Ga2ZnMg8 (No. 71) by DFT-r2SCAN -> interband imaginary permittivity ε″ at 0.5 eV 67, interband imaginary permittivity ε″ at 0.75 eV 46, interband imaginary permittivity ε″ at 1 eV 44, interband imaginary permittivity ε″ at 1.25 eV 42, interband imaginary permittivity ε″ at 1.5 eV 59, interband imaginary permittivity ε″ at 2 eV 37
NbBaAs (No. 129) by r2SCAN+rVV10 -> interband imaginary permittivity ε″ at 0.5 eV 36, interband imaginary permittivity ε″ at 0.75 eV 14, interband imaginary permittivity ε″ at 1 eV 11, interband imaginary permittivity ε″ at 1.25 eV 9.3, interband imaginary permittivity ε″ at 1.5 eV 8.4, interband imaginary permittivity ε″ at 2 eV 9.2
Cu3Y2Si (No. 69) by DFT-r2SCAN -> interband imaginary permittivity ε″ at 3 eV 6.7, interband imaginary permittivity ε″ at 5 eV 8.0
V6IrAl (Amm2) by DFT-r2SCAN -> interband imaginary permittivity ε″ at 3 eV 27, interband imaginary permittivity ε″ at 5 eV 9.6
LaPd2Au10 (Fmmm) by DFT-r2SCAN -> interband imaginary permittivity ε″ at 3 eV 11, interband imaginary permittivity ε″ at 5 eV 5.5
Sm5Ga3 (P4/ncc) by DFT-r2SCAN -> interband imaginary permittivity ε″ at 0.5 eV 50, interband imaginary permittivity ε″ at 0.75 eV 44, interband imaginary permittivity ε″ at 1 eV 43, interband imaginary permittivity ε″ at 1.25 eV 35, interband imaginary permittivity ε″ at 1.5 eV 26, interband imaginary permittivity ε″ at 2 eV 13
BaScOsO6 (P312) by DFT-r2SCAN -> interband imaginary permittivity ε″ at 3 eV 7.6, interband imaginary permittivity ε″ at 5 eV 1.3
GaZn2ZrHf (No. 38) by DFT-r2SCAN -> interband imaginary permittivity ε″ at 3 eV 16, interband imaginary permittivity ε″ at 5 eV 11